{"compound": "Rb2PbF2Cl2", "space_group": "#139", "method": "HSE06", "heat of formation [eV atom⁻¹]": -2.2}
{"compound": "La2Ir2Au", "space_group": "#71", "method": "PET-OMat-S (machine-learned potential)", "heat of formation [eV atom⁻¹]": -0.7}